DFT results

| Formula | Space group | System | Method | Remark | Result |
|---|---|---|---|---|---|
| CaPPt$_{3}$ | I4mm | neutral native Ca interstitial (Ca$_\text{i}$), 25-atom simulation cell | DFT (PBEsol) | - | density of states within about 0.4 eV of the Fermi energy 0.380 states/eV per atom |
| CuIn$_{2}$ | Fm$\bar{3}$m | - | HSE06 hybrid DFT | - | density of states within about 0.4 eV of the Fermi energy 0.291 states/eV per atom |
| Ta5B2Ge | Fmmm | - | r²SCAN+SOC | - | density of states within about 0.4 eV of the Fermi energy 0.315 states/eV per atom |
| AlAu$_{2}$Mn | P6$_{3}$/mmc | - | DFT (PBEsol) | - | density of states within about 0.4 eV of the Fermi energy 0.364 states/eV per atom; spin polarisation near the Fermi level -25.81 %; largest atomic spin magnetic moment 4.078 Bohr magnetons |
| GaLaPd | P$\bar{6}$m2 | neutral native Pd interstitial (Pd$_\text{i}$), 36-atom simulation cell | r²SCAN+SOC | - | density of states within about 0.4 eV of the Fermi energy 0.696 states/eV per atom |
| Nb3Au | Pm-3n | Mn substituting for Nb, 1 in 24 | r2SCAN meta-GGA | - | density of states within about 0.4 eV of the Fermi energy 1.029 states/eV per atom; spin polarisation near the Fermi level -0.24 %; cell spin magnetic moment 7.074 Bohr magnetons; largest atomic spin magnetic moment 3.813 Bohr magnetons |
| B31 NiSi | - | - | OFR2 | - | density of states within about 0.4 eV of the Fermi energy 0.275 states/eV per atom |
| C$_{5}$Si$_{4}$W | R3m | Sn at the Si position (Sn$_\text{Si}$) (site 4 of 4), site fraction 1/16 | DFT (PBEsol) | doubtful: the cells may differ in a second way, such as a distortion that only some of them made, so their differences needn't come from the stated change | density of states within about 0.4 eV of the Fermi energy 0.235 states/eV per atom |
| MgPt3 | Cmmm | Cd substituting for Mg, 1 in 8 | DFT (PBEsol) | - | density of states within about 0.4 eV of the Fermi energy 0.661 states/eV per atom |
| 6R-Se$_{2}$Ta | R3m | - | mBEEF | - | density of states within about 0.4 eV of the Fermi energy 0.538 states/eV per atom |
| AuCoSn$_{6}$ | R$\bar{3}$ | Fe at the Co position (Fe$_\text{Co}$), site fraction 1/4 | r2SCAN meta-GGA | doubtful | density of states within about 0.4 eV of the Fermi energy 0.473 states/eV per atom |
| AsIn$_{4}$N$_{2}$P | P3m1 | neutral In-site vacancy (V$_\text{In}$) (next to 3 N), 32-atom simulation cell | r²SCAN+D4 | - | density of states within about 0.4 eV of the Fermi energy 0.297 states/eV per atom |
| Al$_{7}$CaNi$_{5}$ | Imm2 | neutral Al-site vacancy (V$_\text{Al}$) (next to 8 Al, 1 Ca and 5 Ni), 26-atom simulation cell | r2SCAN meta-GGA | - | density of states within about 0.4 eV of the Fermi energy 0.475 states/eV per atom |
| CoIrSc$_{2}$ | Fm$\bar{3}$m | - | OFR2 | - | density of states within about 0.4 eV of the Fermi energy 0.396 states/eV per atom; spin polarisation near the Fermi level 6.62 %; largest atomic spin magnetic moment 0.961 Bohr magnetons |
| YSc2RhAl3Si2 | Amm2 | neutral Rh vacancy, 36-atom cell | HSE06 hybrid DFT | - | density of states within about 0.4 eV of the Fermi energy 0.303 states/eV per atom |
| MoIr3 | P63/mmc | - | MS-PBEl | - | density of states within about 0.4 eV of the Fermi energy 0.581 states/eV per atom |
| C$_{3}$MoY$_{3}$ | Cmcm | - | r2SCAN meta-GGA | - | density of states within about 0.4 eV of the Fermi energy 0.410 states/eV per atom |
| Ba$_{3}$NSn | Pm$\bar{3}$m | Bi at the Sn position (Bi$_\text{Sn}$), site fraction 1/8 | DFT (PBEsol) | - | density of states within about 0.4 eV of the Fermi energy 1.032 states/eV per atom |
| La4RuZn2 | C2/m | Co substituting for Ru, 1 in 4 | HSE06 hybrid DFT | - | density of states within about 0.4 eV of the Fermi energy 0.711 states/eV per atom |
| AlCTiW | P$\bar{6}$m2 | neutral W on the Ti site (W$_\text{Ti}$), 32-atom simulation cell | r2SCAN meta-GGA | - | density of states within about 0.4 eV of the Fermi energy 0.444 states/eV per atom |
| BaCu$_{2}$Ge$_{2}$Y | P$\bar{3}$m1 | - | DFT-LDA | - | density of states within about 0.4 eV of the Fermi energy 0.460 states/eV per atom |
| MgLa2CoC | P4/mmm | - | DFT-LDA | - | density of states within about 0.4 eV of the Fermi energy 0.668 states/eV per atom |
| CMo$_{2}$Si$_{2}$Y | P4/mmm | - | DFT-LDA | - | density of states within about 0.4 eV of the Fermi energy 0.550 states/eV per atom |
| Fe$_{4}$Ga$_{2}$InMgRu$_{8}$ | I4/mmm | - | DFT (PBEsol) | - | density of states within about 0.4 eV of the Fermi energy 0.895 states/eV per atom; spin polarisation near the Fermi level 31.69 %; largest atomic spin magnetic moment 2.735 Bohr magnetons; energy relative to the composition-weighted average of Fe$_{2}$Ru$_{4}$InGa and Fe$_{2}$Ru$_{4}$MgGa in their P4/mmm forms 0.232 meV atom⁻¹ |